Simulation summary

[r2SCAN meta-GGA] CaIn5Sc4 (space group P4/mmm, tetragonal): bulk resistivity times mean free path along the axis where the product is largest = 46.8 ×10⁻¹⁶ Ω m², spin polarization of the current = -22 %
[r2SCAN meta-GGA] NiPtSb4 (space group P2/m): bulk resistivity times mean free path along the axis where the product is largest = 31.2 ×10⁻¹⁶ Ω m²
[r2SCAN meta-GGA] GaLa2Ni4Sb3 (space group P-4m2, tetragonal): bulk resistivity times mean free path along the axis where the product is largest = 26.9 ×10⁻¹⁶ Ω m²
[r2SCAN meta-GGA] MgSrZn2 (space group Pnma, orthorhombic): bulk resistivity times mean free path along the axis where the product is largest = 24.4 ×10⁻¹⁶ Ω m²
[r2SCAN meta-GGA] Nb2PdRh (space group P4/mmm, tetragonal): bulk resistivity times mean free path along the axis where the product is largest = 7.51 ×10⁻¹⁶ Ω m²
[r2SCAN meta-GGA] ordered Ba0.5Sr0.5Au (space group P4/mmm, tetragonal): bulk resistivity times mean free path along the axis where the product is largest = 14.6 ×10⁻¹⁶ Ω m²
[r2SCAN meta-GGA] Ti6CuP2 (space group P-62m): bulk resistivity times mean free path along the axis where the product is largest = 36.7 ×10⁻¹⁶ Ω m²
[r2SCAN meta-GGA] BaIr2Sn4 (space group Pnma, orthorhombic): bulk resistivity times mean free path along the axis where the product is largest = 73.2 ×10⁻¹⁶ Ω m²
[r2SCAN meta-GGA] AuSn2As (space group R-3m): bulk resistivity times mean free path along the axis where the product is largest = 12.9 ×10⁻¹⁶ Ω m²
[r2SCAN meta-GGA] Ca5YS6 (space group C2/m): bulk resistivity times mean free path along the axis where the product is largest = 38.6 ×10⁻¹⁶ Ω m²
[r2SCAN meta-GGA] ordered BaPt3Sn0.5Si0.5 (space group C2/m, monoclinic): bulk resistivity times mean free path along the axis where the product is largest = 41.1 ×10⁻¹⁶ Ω m²
[r2SCAN meta-GGA] Ag4Al5Ca2 (space group Immm, orthorhombic): bulk resistivity times mean free path along the axis where the product is largest = 28.9 ×10⁻¹⁶ Ω m²